DFT results

Calculations on a nanosheet of CdI2-type FeI2 (3 layers thick) with rev-vdW-DF2 (remark: not the ground state) yield a computed band gap of 0.00 eV.

With PBEsol, we obtain for a (11-20)-oriented surface of rhombohedral Al2 Fe4 Nb1 Ta1 (R-3m) (8.4 Å thick layer) (remark: doubtful) a computed band gap of 0.00 eV.